First-principles data

With ωB97M-V/C-PCM//B3LYP-D4, we obtain for the aqueous cleavage of the Hf-O bond of Hf(OH)3-OHf(OH)3 (a cluster model of HfO2) by H3PO4 (1 further explicit water, etchant at 1 mol/L, a path on which the metal first binds the new group) (remark: this method missed its lab check; the metal has fewer neighbors than in many solids, so may react far more easily than its film; the metal may hold too few waters; ωB97M-V's barriers on metals are below measured ones; forms with a further bridge, which can be much lower, were left out) a Gibbs free energy barrier at 25 °C (largest rise from the reactants or any preceding minimum, including off-path minima) of 86.5 kJ mol⁻¹ and a log10(k_Eyring/s⁻¹) per bond at 25 °C with 1 mol/L etchant of -2.4.
Calculations on vacancy-mediated migration of Ga in dinickel silicide (Pnma, No. 62) (substitutional on the Ni site, paired with a Ni vacancy, b < a < c setting) with optB86b-vdW on r2SCAN geometries (remark: not checked against measurements) yield a binding energy of the solute–vacancy pair (positive values mean binding) of 0.24 eV.
With PBE0-D3(BJ)//ωB97X-D3(BJ), we obtain for the gas-phase ligand exchange Rh(Me-amd)(CO)2 + Al(CH3)3 → Rh(CH3)(CO)2 + Al(Me-amd)(CH3)2 (Me-amd: N,N'-dimethylacetamidinate) (remark: not checked against measurements; one step's saddle wasn't found in DFT) a H(TS) − ΣH(isolated starting reactants) at 298 K for step 1 of 2 on the singlet path of -51.7 kJ mol⁻¹.
Calculations on lithium and hafnium co-doped GaN, rocksalt phase, at 2.08% and 4.17% of the cation sites, respectively (cell and ions relaxed to zero stress, single Ga45Hf2LiN48 SQS cell) with DFT-LDA (remark: the same calculation in r2SCAN+rVV10 missed its lab check) yield an energy difference from the wurtzite phase, E − E_wurtzite of 755.4 meV per formula unit.
With HSE06 hybrid DFT, we obtain for C on O's site next to Sc on Zr's site in monoclinic ZrO2 (P21/c) (charge 0, spin 1/2, on the O site with 3 Zr at a mean 2.09 Å, about C1 symmetry) (remark: this charge is never the stable one) a total spin population on the C atoms of 0.64 electrons, a total spin population on the O atoms of 0.23 electrons, a total spin population on the Sc atoms of 0.05 electrons and a total spin population on the Zr atoms of 0.08 electrons.
With DLPNO-CCSD(T)/CBS//B3LYP-D4 plus ωB97M-V/SMD solvation, we obtain for the reaction in which H2O2 in water oxidizes the silicon–tin bond of the SiGeSn model cluster SiH2(OH)-SnH3 (3 additional explicit water molecules, 1 M etchant, stepwise oxidation) (remark: this method missed its lab check; in ωB97M-V/SMD it lies below a neighboring minimum, so is no barrier from that side) a G(TS1) − ΣG(isolated reactants) at 25 °C (Si–O bond formation and 2 H transfers) of 84.7 kJ mol⁻¹ and a Gibbs free energy change from the isolated reactants to the second transition state (involving 2 H transfers) at 25 °C of 84.0 kJ mol⁻¹.
Calculations on the (P_{Si} + O_{C}) complex in 4H-silicon carbide (4H polytype, charge state +2, point group Cs) with PBEsol at r2SCAN's lattice yield an average P–C bond length over 3 bonds to the defect P of 1.788 Å and an average O–Si bond length over 3 bonds to the defect O of 1.850 Å.
With rev-vdW-DF2, we obtain for an anti-aligned CdCl2-on-HfSe2 bilayer in the AbC BaC registry (site order bottom to top, uppercase = anion, coherently strained layers) (remark: not checked against measurements) a ΔV (top vacuum − bottom vacuum) of 25.1 mV, an interlayer shear frequency ω_S in the rigid-layer model of 12.4 1/cm and an interlayer breathing mode frequency in the rigid-layer approximation of 28.9 1/cm.